DFT results

With LDA, we obtain for tetragonal TiOF (space group P4/mmm) an E_f of -3.45 eV atom⁻¹.
With r2SCAN, we obtain for cubic PbOsO3 (space group Fd-3m) an E_f of -1.13 eV atom⁻¹.
With r2SCAN+rVV10, we obtain for monoclinic perovskite BiScO3 an E_f of -2.61 eV atom⁻¹.
Calculations on monoclinic NaSbI4 (space group C2/m) with AMSET without the carriers' screening of phonons (r2SCAN's bands fitted to HSE06's, with spin-orbit coupling) yield a μ_p at 600 K from AMSET of 1 cm2/V·s, a peak thermoelectric power factor (PF) for holes calculated with AMSET at 600 K of 1.7 μW/(cm K²), an AMSET thermopower at 600 K for 10¹⁹ cm⁻³ hole doping of 549 μV K⁻¹, a maximum p-type thermoelectric figure of merit at 600 K (assumed κ_L) of 0.10, an AMSET hole mobility along the second-best axis at 600 K of 1 cm2/V·s and an inverse hole lifetime due to polar phonons in the impurity-free crystal at 600 K of 1143.1 per ps.